At the r2SCAN level, an isolated Co solute atom in Ni3MgB2 (P6422) (remark: it replaces Ni) shows a heat of solution at saturation of -0.05 eV and a change of volume of -0.4 Å³ per solute atom.